| crystal | symmetry | method | effective magnetic moment of the free f ion at 300 K [μ_B] |
|---|---|---|---|
| GdSiS3 | P21/c, no. 14 | the free ion's multiplets | 7.9 |
| Nd2O3 | P-3m1 | the free ion's multiplets | 3.7 |